trigonal lanthanum yttrium oxide (LaYO₃) (space group P3̄m1, no. 164), under biaxial strain of +3.6% in the (0001) plane, other dimensions fixed
functional: HSE06@PBE
calculated smallest direct gap: 5.745 eV

TiO2-II (space group Pbcn), -0.5% uniaxial strain along [001]
functional: vdW-DF-C09
strain energy: 0.231 meV atom⁻¹
σ_uniaxial (tensile > 0): -1.276 GPa

orthorhombic Ca₂Cd₂SbAsI₂ (space group Fmm2, no. 42), [001], [100] shear strain component = +2.4%
functional: DFT (PBE)
calculated smallest direct gap: 1.454 eV

trigonal HfSSe (space group P3m1, no. 156)
functional: GW (G0W0 from PBE)
calculated E_g: 1.25 eV

Zn7S4Se3 (space group R3m), R3m order with 29% unlike pairs
functional: Stillinger-Weber (force field)
mean atomic volume: 21.1 Å^3/atom

zinc-blende AlAs, +0.8% (110) biaxial strain
functional: GLLB-SC
remark: doubtful
electron effective mass: 0.32 m₀
expt.: unstrained AlAs (F-43m): electron mass 0.35 m_e (density-of-states, approximate)

cubic Mg₃Ru₂ intermetallic (space group P4₁32, no. 213), -0.5% (001) biaxial strain
functional: DFT (PBE)
calculated E_g: 0.00 eV

monoclinic tungsten titanium vanadium oxide (WTiV₂O₈) (space group Pm, no. 6), [010], [001] shear strain component = +5.4%
functional: RPBE
net magnetic moment μ: 0.27 μ_B/atom

W3MoS8 (space group Pmm2), -1.5% biaxial strain in the (010) plane
functional: GFN1-xTB (tight binding)
mean atomic volume: 16.7 Å^3/atom

orthorhombic manganese nickel zinc telluride (MnNiZn₂Te₄) (space group Pmm2, no. 25), +1% (001) biaxial strain
functional: PET-OMat-S (machine-learned potential)
strain energy: 0.623 meV atom⁻¹
direction-averaged in-plane stress σ_ip (positive for tension): 0.353 GPa

trigonal ordered Sn₀.₅Si₀.₅C (space group P3m1, no. 156)
functional: PET-OMat-S (machine-learned potential)
mean atomic volume: 14.3 Å^3/atom

Ni3C (space group Pnma)
functional: DFT-LDA
remark: doubtful
density: 8.962 g/cm^3
a: 4.840 angstrom
lattice parameter b: 6.596 angstrom
cell length c: 4.367 angstrom
expt.: Ni3C (R-3c): density 7.88 g/cm³ (X-ray)

trigonal zinc mercury telluride (Zn₅HgTe₆) (space group P3m1, no. 156)
functional: Stillinger-Weber (force field)
mean atomic volume: 29.2 Å^3/atom

Bi₅SbSeTe₈, 2D sheet, strained -2% along both in-plane axes
functional: DFT (r2SCAN)
calculated smallest direct gap: 1.385 eV

monoclinic Si₅C₃ (space group Pm, no. 6), +2% [100] uniaxial strain
functional: DFT (PBEsol)
electronic density of states near the Fermi level (within about 0.2 eV): 0.150 states/eV per atom
strain energy: 4.136 meV atom⁻¹
σ_uniaxial (tensile > 0): 5.391 GPa

orthorhombic BaSn intermetallic (space group Cmcm, no. 63)
functional: PET-OMat-S (machine-learned potential)
formation energy from the elements: -0.71 eV/atom